Simulation summary

PBEsol run on lone copper adatom at a close-packed step on Cu(100) whose edge has tin in every second site (remark: the same calculation in r2SCAN+rVV10 missed its lab check on metal adatoms; the adatom is metastable, as it's lower once it enters or rearranges the surface; the added element's arrangement is assumed) finished: adatom adsorption energy at the lower step edge, referenced to the isolated atom (negative if bound) = -3.784 eV
scalar-relativistic CCSD(T) run on Ca + Cr system (two neutral atoms in free space), lowest state found, classical two-body scattering using the repulsive portion of V(R), COM collision energy (remark: not checked against measurements) finished: momentum-transfer cross section at 100 eV = 3.17 Å², momentum-transfer cross section at 300 eV = 1.84 Å², momentum-transfer cross section at 1000 eV = 0.969 Å², momentum-transfer cross section at 3000 eV = 0.458 Å²
r²SCAN+rVV10 run on α-cristobalite SiO2(101) with 4.9 single silanols per nm², O atom (in C3H7Cl3MoO; bonded to C and Mo) of the adsorbed product of the step O-MoCl4* + iPrOH → O-MoCl3(OiPr)* + HCl (earlier: MoCl5 binds at O-H and loses Cl as HCl), coverage 0.61 per nm² (remark: the product may have lower forms) finished: O–C bond length = 1.43 Å, O–Mo bond length = 1.80 Å, height z (z = 0 at the top heavy atom of the adsorbate-free surface) = 2.4 Å
r²SCAN+rVV10 run on Al₀.₆₇Sc₀.₃₃N constrained to the flat-layered hexagonal structure and containing 18.8% Be on a cation basis plus compensating V_N on 6.25% of the N sublattice, fully relaxed, single Al₂₃Sc₁₆Be₉N₄₅ SQS finished: V/N_cation = 21.38 Å^3, unit-cell c/a ratio = 1.250
HISS run on monoclinic HfO2 (space group P21/c), Sr on Hf's site, net spin 1 μB at charge -1 and 0 μB at charge -2 (remark: one charge is never the lowest (negative U)) finished: offset ΔQ of the potential energy curve minima for charge states -1 and -2 = 3.54 amu^½ Å, largest atomic displacement between the -1 and -2 charge states = 0.26 Å
r2SCAN run on amorphous In-Ga-Zn-O (In:Ga:Zn = 2:2:1), Zn atom (bonded to 4 O at 1.94 to 2.10 Å), quenched structure 1, no defects (remark: such values missed their lab check; a learned potential made the glass; the sign means little, as η is near 1) finished: nuclear quadrupole coupling constant C_Q of ⁶⁷Zn = -11.9 MHz, EFG asymmetry parameter η = 0.96
rev-vdW-DF2 run on dissociation of adsorbed H₂ into 2 H adatoms on Ir(111) with CO preadsorbed at 5.8 nm⁻², cell cross-section 1.03 nm^2 (remark: this method missed its lab check on clean surfaces' barriers; the saddle is mainly another motion than the bond's breaking) finished: energy barrier for the surface reaction from the adsorbed initial state = 0.13 eV, Ea,rev (from separately adsorbed products) = 0.88 eV, ETS relative to the gas-phase reactant = 0.05 eV
ωB97M-V/SMD//B3LYP-D4 with 12 explicit outer waters run on [Ta(C₂F₃O₂)(OH)₄(H₂O)] dissolved in water, octahedral, singlet, ligand bound by 1 carboxyl O; ligand, in any protonation state: trifluoroacetate finished: total IAO charge on the outer water molecules = 0.14 e
r2SCAN run on Li/Ti co-doped rocksalt AlN with 4.17% Li and 8.33% Ti on the cation sites, fully relaxed, single Al₄₂Ti₄Li₂N₄₈ SQS (remark: the same calculation in r2SCAN+rVV10 missed its lab check) finished: energy difference from the wurtzite phase, E − E_wurtzite = 252.1 meV per formula unit
harmonic transition-state theory on optB88-vdW//rev-vdW-DF2 run on *HCN → *CH + *N on Ru(0001) predosed with fluorine to 7.9 atoms nm⁻², cell cross-section 1.02 nm^2 (remark: the same calculation in rev-vdW-DF2 missed its lab check on clean surfaces' barriers; the layer rearranges into a higher form than its reference, and a lower one may exist; the barrier may be too low, as DFT didn't follow the whole path; any barrier to entering the layer is left out) finished: decadic logarithm of the reactive sticking coefficient at 300 °C in the absence of blocking by the layer = -1.9
HSE06 on r²SCAN geometries run on amorphous InGaZnO4 of low density (5.24 g/cm³), Ga atom (neighbours O at 1.80, 1.86 and 1.88 Å; H at 1.65 Å; nearest metal Zn at 2.99 Å; 1.65 Å from the defect) at an O vacancy holding one H (charge +1; as H on metal; the missing O was bonded to 2 Ga and 1 Zn; nearest metals Ga at 1.7 Å, Ga at 1.8 Å, Zn at 3.4 Å, Ga at 3.9 Å and In at 3.9 Å) (remark: such values missed their lab check; a learned potential made the glass) finished: NQCC C_Q for Ga-71 = 14.6 MHz, EFG asymmetry parameter η = 0.74
rev-vdW-DF2 run on Zn in place of one Si atom 0.6 Å below the Si-terminated hexagonal MoSi2(10-11) surface (remark: this method missed its lab check on pure metals) finished: energy to replace one silicon atom with zinc using the elemental solids as reservoirs = 0.40 eV, energy of segregation from the corresponding site 4.5 Å deep to this site (negative if favorable) = -0.48 eV